Simulation summary

r2SCAN run on tetragonal AgLaMgSi2 (No. 119) finished: density of states within about 0.2 eV of the Fermi level = 0.417 states/eV per atom
r²SCAN-L run on rhombohedral Au4Nb (No. 166) finished: density of states within about 0.2 eV of the Fermi level = 0.494 states/eV per atom
PBEsol run on MoNi3 (Pmmn), +1.2% biaxial strain in the (010) plane finished: density of states within about 0.2 eV of the Fermi level = 0.742 states/eV per atom, energy relative to the unstrained cell = 4.554 meV/atom, mean in-plane stress, positive in tension = 5.555 GPa
MS1 run on hexagonal Co2Cu3W3 (No. 189), same cell size and shape as Ti3Co2Cu3 (remark: doubtful: the average over energy may be far from the value at the Fermi level itself, and can even change the other way) finished: density of states within about 0.2 eV of the Fermi level = 0.782 states/eV per atom
r2SCAN run on δ-Al3Ni2 (P-3m1), +2.25% shear strain between [1-100] and [0001] finished: density of states within about 0.2 eV of the Fermi level = 0.239 states/eV per atom, energy relative to the unstrained cell = 2.072 meV/atom, shear stress = 2.251 GPa
WC run on monoclinic CuPtSc3 (No. 10) finished: density of states within about 0.2 eV of the Fermi level = 0.940 states/eV per atom
PBEsol run on tetragonal GeRu8 (No. 139) finished: density of states within about 0.2 eV of the Fermi level = 0.866 states/eV per atom
mBEEF run on trigonal Al3Ni2Pt (No. 156) finished: density of states within about 0.2 eV of the Fermi level = 0.460 states/eV per atom
LDA run on AgRhSi2 (P21/m) finished: density of states within about 0.2 eV of the Fermi level = 0.275 states/eV per atom
r²SCAN-L run on hexagonal AlCu2Ti (No. 194), biaxial ε_∥ = -0.75%, (0001) plane finished: density of states within about 0.2 eV of the Fermi level = 0.462 states/eV per atom, energy relative to the unstrained cell = 1.254 meV/atom, mean in-plane stress, positive in tension = -2.331 GPa
HSE06 run on tetragonal AuPd2Ta (No. 139) finished: density of states within about 0.2 eV of the Fermi level = 0.511 states/eV per atom, mean Fermi velocity = 4.009 10⁵ m/s, shear modulus (Hill average) = 76.93 GPa, Young's modulus (Hill average) = 206.9 GPa, elastic constant C11 = 278.4 GPa, elastic constant C12 = 215.4 GPa
PBEsol run on Al5Sc3 (Cmmm), on the lattice of Mg5Sc3 finished: density of states within about 0.2 eV of the Fermi level = 0.673 states/eV per atom
LDA run on orthorhombic AuCu4Rh (No. 47), biaxial ε_∥ = +3%, (001) plane finished: density of states within about 0.2 eV of the Fermi level = 0.728 states/eV per atom
optB88-vdW run on monoclinic Ag2Ba3P4 (No. 12) (remark: doubtful) finished: density of states within about 0.2 eV of the Fermi level = 0.304 states/eV per atom
r2SCAN run on cubic Co3Hf (No. 221) finished: density of states within about 0.2 eV of the Fermi level = 0.965 states/eV per atom, mean Fermi velocity = 2.598 10⁵ m/s, spin polarisation near the Fermi level = -93.78 %, elastic constant C11 = 152.0 GPa, elastic constant C12 = 212.8 GPa, elastic constant C44 = 117.6 GPa
WC run on cubic BPt6Ti2 (No. 225) finished: density of states within about 0.2 eV of the Fermi level = 1.340 states/eV per atom, spin polarisation near the Fermi level = 59.60 %, largest spin moment on one atom = 0.959 μB
SG4 run on D019 SnV3, biaxial ε_∥ = -1.5%, (0001) plane finished: density of states within about 0.2 eV of the Fermi level = 1.389 states/eV per atom, energy relative to the unstrained cell = 6.658 meV/atom, mean in-plane stress, positive in tension = -4.614 GPa
PBEsol run on ReS3SeW, free-standing 2D crystal, uniaxial ε = -1% along the shortest lattice translation finished: density of states within about 0.2 eV of the Fermi level = 0.415 states/eV per atom, energy relative to the unstrained cell = 1.126 meV/atom, uniaxial stress, positive in tension = -1.156 N/m
PBEsol run on tetragonal Al2BaO6Sn (No. 123), same cell size and shape as BaTi2SnO6 finished: density of states within about 0.2 eV of the Fermi level = 0.421 states/eV per atom
PBEsol run on rhombohedral Ni2PtSn4 (No. 166) finished: density of states within about 0.2 eV of the Fermi level = 0.344 states/eV per atom
PBEsol run on tetragonal CGe (No. 115) (remark: doubtful: it relaxed to a cell whose proportions differ from the given one's by over 8%) finished: density of states within about 0.2 eV of the Fermi level = 0.386 states/eV per atom
rMS-RPBEl run on rhombohedral Au3GeMg4 (No. 166) finished: density of states within about 0.2 eV of the Fermi level = 0.291 states/eV per atom
r2SCAN run on LaMnAl (Imma) finished: density of states within about 0.2 eV of the Fermi level = 0.714 states/eV per atom, largest spin moment on one atom = 3.755 μB
r²SCAN+D3(BJ) run on rhombohedral S2Ta (No. 166), at p = 1.5 GPa finished: density of states within about 0.2 eV of the Fermi level = 0.492 states/eV per atom
PBEsol+SOC run on tetragonal Ca2O6RuZn (No. 87) finished: density of states within about 0.2 eV of the Fermi level = 0.376 states/eV per atom, largest spin moment on one atom = 1.258 μB, largest orbital moment on one atom, in size = 0.031 μB
LDA run on trigonal BiO6Ru2 (No. 162), biaxial ε_∥ = +2%, (0001) plane (remark: doubtful: the average over energy may be far from the value at the Fermi level itself, and can even change the other way) finished: density of states within about 0.2 eV of the Fermi level = 0.765 states/eV per atom
vdW-DF-C09 run on orthorhombic AlGeHf (No. 63), biaxial ε_∥ = -1.5%, (001) plane finished: density of states within about 0.2 eV of the Fermi level = 0.433 states/eV per atom
LDA run on cubic Pt3V (No. 221), at p = 6 GPa finished: density of states within about 0.2 eV of the Fermi level = 1.053 states/eV per atom, mean Fermi velocity = 2.533 10⁵ m/s, spin polarisation near the Fermi level = 74.13 %, largest spin moment on one atom = 1.246 μB; vs observed: Pt3V (phase not stated) at ambient pressure: ordered moment 1 μB (for V, 1.7 K, atomically ordered)
r2SCAN run on trigonal Li2SSnTe2 (No. 156) finished: density of states within about 0.2 eV of the Fermi level = 0.401 states/eV per atom
LDA run on Ti3FeRh2 (P4/mmm) finished: density of states within about 0.2 eV of the Fermi level = 0.910 states/eV per atom
r2SCAN run on orthorhombic Ag5Al (No. 65), same cell size and shape as Pt5Al finished: density of states within about 0.2 eV of the Fermi level = 0.267 states/eV per atom
r²SCAN+SOC run on orthorhombic ordered Sn0.6Si0.1Ge0.3 (No. 44), at p = 0.5 GPa finished: density of states within about 0.2 eV of the Fermi level = 0.066 states/eV per atom